Formula & Case & Theory & Remark & Result \\
\hline
N2 adsorbed on hydroxylated hexagonal La2O3(0001), with 10.0 OH per nm² & coverage 0.83 per nm², intact & r2SCAN+rVV10 & one of several forms of this termination; the surface is metastable, as it has a lower form & E$_{def}$(surface) 0.01 eV; deformation energy of the adsorbate 0.00 eV; interaction term of the adsorption energy, with adsorbate and surface in their deformed geometries -0.23 eV; non-local van der Waals contribution to the adsorption energy -0.14 eV; ΔZPE of adsorption 0.02 eV; top harmonic vibrational wavenumber of the adsorbate 2412 cm⁻¹ \\
HI adsorbed on OH-terminated amorphous SiO$_{2}$ (4.1 OH nm⁻²) & coverage 0.69 per nm², intact & r2SCAN+rVV10 & one small patch, and a learned potential made the glass; the surface is metastable, as it has a lower form & E$_{def}$(surface) 0.02 eV; deformation energy of the adsorbate 0.01 eV; interaction term of the adsorption energy, with adsorbate and surface in their deformed geometries -0.46 eV; non-local van der Waals contribution to the adsorption energy -0.16 eV; ΔZPE of adsorption 0.04 eV; top harmonic vibrational wavenumber of the adsorbate 2075 cm⁻¹ \\
CH2 adsorbed on bare Ru(0001) & coverage 0.99 per nm², intact & r2SCAN+rVV10 & - & E$_{def}$(surface) 0.19 eV; deformation energy of the adsorbate 0.69 eV; interaction term of the adsorption energy, with adsorbate and surface in their deformed geometries -5.48 eV; non-local van der Waals contribution to the adsorption energy -0.19 eV; ΔZPE of adsorption 0.12 eV; top harmonic vibrational wavenumber of the adsorbate 3027 cm⁻¹ \\
atomic H adsorbed on bare In0.5Ga0.5As(110) & coverage 0.69 per nm² & r2SCAN+rVV10 & the alloy is an ordered stand-in & E$_{def}$(surface) 1.26 eV; interaction term of the adsorption energy, with adsorbate and surface in their deformed geometries -3.13 eV; non-local van der Waals contribution to the adsorption energy -0.01 eV; ΔZPE of adsorption 0.20 eV; top harmonic vibrational wavenumber of the adsorbate 2156 cm⁻¹ \\
EtOH adsorbed on Si0.5Ge0.5(100), with OH on each dimer's Si and H on its Ge, on alternate sides of the row & coverage 0.82 per nm², intact & r2SCAN+rVV10 & one random arrangement of the alloy & E$_{def}$(surface) 0.05 eV; deformation energy of the adsorbate 0.01 eV; interaction term of the adsorption energy, with adsorbate and surface in their deformed geometries -0.81 eV; non-local van der Waals contribution to the adsorption energy -0.17 eV \\
AlEt3 adsorbed on bare β-Ga2O3(010) & coverage 0.73 per nm², intact & r2SCAN+rVV10 & partly dissociated, with a bond stretched by over 18%; the surface is metastable, as it has a lower form; at best metastable, as a reacted form is lower in r2SCAN+rVV10 & E$_{def}$(surface) 1.28 eV; deformation energy of the adsorbate 2.79 eV; interaction term of the adsorption energy, with adsorbate and surface in their deformed geometries -7.39 eV; non-local van der Waals contribution to the adsorption energy -0.66 eV \\
CF$_{4}$ on the bare tantalum (110) surface & coverage 0.81 per nm², intact & r2SCAN+rVV10 & the program warned about an electronic state & E$_{def}$(surface) 0.00 eV; deformation energy of the adsorbate 0.00 eV; interaction term of the adsorption energy, with adsorbate and surface in their deformed geometries -0.18 eV; non-local van der Waals contribution to the adsorption energy -0.15 eV; ΔZPE of adsorption 0.01 eV; top harmonic vibrational wavenumber of the adsorbate 1242 cm⁻¹ \\
AlMe2Cl adsorbed on bare monoclinic HfO2(001) & coverage 0.95 per nm², intact & r2SCAN+rVV10 & the surface is metastable, as it has a lower form; a bond of the surface opens & E$_{def}$(surface) 0.89 eV; deformation energy of the adsorbate 1.24 eV; interaction term of the adsorption energy, with adsorbate and surface in their deformed geometries -5.49 eV; non-local van der Waals contribution to the adsorption energy -0.39 eV \\
Al(OMe)3 adsorbed on hydroxylated α-Al2O3(0001), with 15.3 bridging OH per nm² & coverage 0.73 per nm², intact & r2SCAN+rVV10 & - & E$_{def}$(surface) 0.59 eV; deformation energy of the adsorbate 1.05 eV; interaction term of the adsorption energy, with adsorbate and surface in their deformed geometries -4.34 eV; non-local van der Waals contribution to the adsorption energy -0.46 eV \\
SiMe3Cl adsorbed on bare C54-TiSi2(001) & coverage 0.64 per nm², intact & r2SCAN+rVV10 & the thin slab distorts; the surface is metastable, as it has a lower form; at best metastable, as a reacted form is lower in r2SCAN+rVV10 & E$_{def}$(surface) 0.05 eV; deformation energy of the adsorbate 0.08 eV; interaction term of the adsorption energy, with adsorbate and surface in their deformed geometries -0.97 eV; non-local van der Waals contribution to the adsorption energy -0.39 eV \\
SiMe3Cl adsorbed on Si(111), with one Cl on each top Si atom & coverage 0.87 per nm², intact & r2SCAN+rVV10 & - & E$_{def}$(surface) 0.00 eV; deformation energy of the adsorbate 0.00 eV; interaction term of the adsorption energy, with adsorbate and surface in their deformed geometries -0.31 eV; non-local van der Waals contribution to the adsorption energy -0.23 eV \\
SiH2 adsorbed on Ir(111), with a quarter layer of O in fcc hollows (2×2) & coverage 0.98 per nm², intact & r2SCAN+rVV10 & at best metastable, as a reacted form is lower in r2SCAN+rVV10; a bond of the surface opens & E$_{def}$(surface) 1.31 eV; deformation energy of the adsorbate 0.24 eV; interaction term of the adsorption energy, with adsorbate and surface in their deformed geometries -6.23 eV; non-local van der Waals contribution to the adsorption energy -0.25 eV; ΔZPE of adsorption 0.19 eV; top harmonic vibrational wavenumber of the adsorbate 2194 cm⁻¹ \\
MoCl$_{5}$ on TiN(111) covered by a full layer of O at the positions the next N atoms would take & coverage 1.08 per nm², intact & r2SCAN+rVV10 & an idealized termination; a bond of the surface opens & E$_{def}$(surface) 1.87 eV; deformation energy of the adsorbate 0.56 eV; interaction term of the adsorption energy, with adsorbate and surface in their deformed geometries -4.30 eV; non-local van der Waals contribution to the adsorption energy -0.32 eV; ΔZPE of adsorption 0.02 eV; top harmonic vibrational wavenumber of the adsorbate 438 cm⁻¹ \\
hexafluorobutadiene adsorbed on bare W(110) & coverage 0.88 per nm², intact & r2SCAN+rVV10 & at best metastable, as a reacted form is lower in r2SCAN+rVV10 & E$_{def}$(surface) 0.25 eV; deformation energy of the adsorbate 4.50 eV; interaction term of the adsorption energy, with adsorbate and surface in their deformed geometries -7.93 eV; non-local van der Waals contribution to the adsorption energy -0.74 eV \\
N$_{2}$O on 4H-SiC(0001) terminated by one H atom per surface Si atom & coverage 1.02 per nm², intact & r2SCAN+rVV10 & at best metastable, as a reacted form is lower in r2SCAN+rVV10 & E$_{def}$(surface) 0.00 eV; deformation energy of the adsorbate 0.00 eV; interaction term of the adsorption energy, with adsorbate and surface in their deformed geometries -0.13 eV; non-local van der Waals contribution to the adsorption energy -0.10 eV; ΔZPE of adsorption 0.01 eV; top harmonic vibrational wavenumber of the adsorbate 2337 cm⁻¹ \\
CoCp(CO)2 adsorbed on Mo(110), with half a layer of O in threefold hollows (2×1) & coverage 0.89 per nm², intact & r2SCAN+rVV10 & - & E$_{def}$(surface) 0.75 eV; deformation energy of the adsorbate 3.06 eV; interaction term of the adsorption energy, with adsorbate and surface in their deformed geometries -5.75 eV; non-local van der Waals contribution to the adsorption energy -0.86 eV \\
GaMe3 adsorbed on hydroxylated wurtzite ZnO(10-10), with 3.0 terminal OH, 3.0 bridging OH and 3.0 H2O per nm² & coverage 0.75 per nm², intact & r2SCAN+rVV10 & a bond of the surface opens & E$_{def}$(surface) 0.50 eV; deformation energy of the adsorbate 0.28 eV; interaction term of the adsorption energy, with adsorbate and surface in their deformed geometries -1.85 eV; non-local van der Waals contribution to the adsorption energy -0.36 eV \\
octafluorocyclobutane adsorbed on bare Ti(0001) & coverage 0.84 per nm², intact & r2SCAN+rVV10 & the slab's magnetism is unchecked; the slab's magnetism is probably much exaggerated; at best metastable, as a reacted form is lower in r2SCAN+rVV10 & E$_{def}$(surface) 0.00 eV; deformation energy of the adsorbate 0.00 eV; interaction term of the adsorption energy, with adsorbate and surface in their deformed geometries -0.31 eV; non-local van der Waals contribution to the adsorption energy -0.26 eV \\
RuO$_{4}$ on the clean bixbyite Y$_{2}$O$_{3}$(111) surface & coverage 0.52 per nm², intact & r2SCAN+rVV10 & the gap nearly closes, so it's sensitive to the cell and method & E$_{def}$(surface) 0.28 eV; deformation energy of the adsorbate 0.18 eV; interaction term of the adsorption energy, with adsorbate and surface in their deformed geometries -2.09 eV; non-local van der Waals contribution to the adsorption energy -0.31 eV; ΔZPE of adsorption -0.01 eV; top harmonic vibrational wavenumber of the adsorbate 963 cm⁻¹ \\
SiMe3(NMe2) adsorbed on bare amorphous InGaZnO4 & coverage 0.86 per nm², intact & r2SCAN+rVV10 & one small patch, and a learned potential made the glass & E$_{def}$(surface) 0.42 eV; deformation energy of the adsorbate 0.27 eV; interaction term of the adsorption energy, with adsorbate and surface in their deformed geometries -2.65 eV; non-local van der Waals contribution to the adsorption energy -0.54 eV \\
tricarbonyl(2,3-dimethylbutadiene)ruthenium adsorbed on bare RuAl(110) & coverage 1.00 per nm², intact & r2SCAN+rVV10 & at best metastable, as a reacted form is lower in r2SCAN+rVV10 & E$_{def}$(surface) 0.43 eV; deformation energy of the adsorbate 3.83 eV; interaction term of the adsorption energy, with adsorbate and surface in their deformed geometries -8.81 eV; non-local van der Waals contribution to the adsorption energy -1.03 eV \\
SiHCl3 adsorbed on bare Rh(111) & coverage 1.01 per nm², intact & r2SCAN+rVV10 & at best metastable, as a reacted form is lower in r2SCAN+rVV10 & E$_{def}$(surface) 0.04 eV; deformation energy of the adsorbate 0.00 eV; interaction term of the adsorption energy, with adsorbate and surface in their deformed geometries -0.80 eV; non-local van der Waals contribution to the adsorption energy -0.53 eV; ΔZPE of adsorption 0.00 eV; top harmonic vibrational wavenumber of the adsorbate 2297 cm⁻¹ \\
Cl$_{2}$ on hydroxylated rutile SnO$_{2}$ (110) with 4.7 on-top OH and 4.7 bridging OH groups per nm² & coverage 0.78 per nm², intact & r2SCAN+rVV10 & - & E$_{def}$(surface) 0.06 eV; deformation energy of the adsorbate 0.02 eV; interaction term of the adsorption energy, with adsorbate and surface in their deformed geometries -0.50 eV; non-local van der Waals contribution to the adsorption energy -0.19 eV; ΔZPE of adsorption 0.02 eV; top harmonic vibrational wavenumber of the adsorbate 470 cm⁻¹ \\
SiMe2(NMe2)2 adsorbed on bare Cu2O(111) & coverage 0.81 per nm², intact & r2SCAN+rVV10 & the surface is metastable, as it has a lower form & E$_{def}$(surface) 0.57 eV; deformation energy of the adsorbate 0.55 eV; interaction term of the adsorption energy, with adsorbate and surface in their deformed geometries -3.03 eV; non-local van der Waals contribution to the adsorption energy -0.67 eV \\
atomic chlorine on hydrogen-terminated germanium (100) (2×1) with one hydrogen per dimer atom & coverage 0.78 per nm² & r2SCAN+rVV10 & a self-trapped state could be lower; the gap nearly closes, so it's sensitive to the cell and method & E$_{def}$(surface) 0.38 eV; interaction term of the adsorption energy, with adsorbate and surface in their deformed geometries -2.14 eV; non-local van der Waals contribution to the adsorption energy -0.14 eV; ΔZPE of adsorption 0.02 eV; top harmonic vibrational wavenumber of the adsorbate 196 cm⁻¹ \\
SiMeCl3 adsorbed on β-Si3N4(0001) with 6.0 NH2 and 6.0 NH per nm² & coverage 0.67 per nm², intact & r2SCAN+rVV10 & - & E$_{def}$(surface) 0.01 eV; deformation energy of the adsorbate 0.01 eV; interaction term of the adsorption energy, with adsorbate and surface in their deformed geometries -0.46 eV; non-local van der Waals contribution to the adsorption energy -0.26 eV \\
SiMe3(OEt) adsorbed on bare α-MoO3(010) & coverage 0.77 per nm², intact & r2SCAN+rVV10 & the gap nearly closes, so it's sensitive to the cell and method; at best metastable, as a reacted form is lower in r2SCAN+rVV10 & E$_{def}$(surface) 0.01 eV; deformation energy of the adsorbate 0.01 eV; interaction term of the adsorption energy, with adsorbate and surface in their deformed geometries -0.42 eV; non-local van der Waals contribution to the adsorption energy -0.35 eV \\
Sb(OEt)3 adsorbed on bare Cu(111) & coverage 0.67 per nm², intact & r2SCAN+rVV10 & partly dissociated, with a bond stretched by over 18% & E$_{def}$(surface) 0.24 eV; deformation energy of the adsorbate 2.97 eV; interaction term of the adsorption energy, with adsorbate and surface in their deformed geometries -5.46 eV; non-local van der Waals contribution to the adsorption energy -0.96 eV \\
HfCl$_{4}$ adsorbate on a bare β-Mo$_{2}$N(001) slab & coverage 0.69 per nm², intact & r2SCAN+rVV10 & the surface is metastable, as it has a lower form & E$_{def}$(surface) 0.55 eV; deformation energy of the adsorbate 2.93 eV; interaction term of the adsorption energy, with adsorbate and surface in their deformed geometries -7.55 eV; non-local van der Waals contribution to the adsorption energy -0.81 eV; ΔZPE of adsorption 0.03 eV; top harmonic vibrational wavenumber of the adsorbate 299 cm⁻¹ \\
GaCl$_{3}$ on the bare cobalt (0001) surface & coverage 1.19 per nm², intact & r2SCAN+rVV10 & at best metastable, as a reacted form is lower in r2SCAN+rVV10 & E$_{def}$(surface) 0.47 eV; deformation energy of the adsorbate 1.09 eV; interaction term of the adsorption energy, with adsorbate and surface in their deformed geometries -3.69 eV; non-local van der Waals contribution to the adsorption energy -0.54 eV; ΔZPE of adsorption 0.00 eV; top harmonic vibrational wavenumber of the adsorbate 348 cm⁻¹ \\
AlCl3 on a free-standing MoSe2 monolayer & coverage 0.66 per nm², intact & r2SCAN+rVV10 & - & E$_{def}$(surface) 0.02 eV; deformation energy of the adsorbate 0.28 eV; interaction term of the adsorption energy, with adsorbate and surface in their deformed geometries -1.08 eV; non-local van der Waals contribution to the adsorption energy -0.35 eV; ΔZPE of adsorption 0.02 eV; top harmonic vibrational wavenumber of the adsorbate 568 cm⁻¹ \\
Hf(NMe2)4 adsorbed on bare GaAs(110) & coverage 0.74 per nm², intact & r2SCAN+rVV10 & - & E$_{def}$(surface) 0.81 eV; deformation energy of the adsorbate 1.41 eV; interaction term of the adsorption energy, with adsorbate and surface in their deformed geometries -4.25 eV; non-local van der Waals contribution to the adsorption energy -0.88 eV \\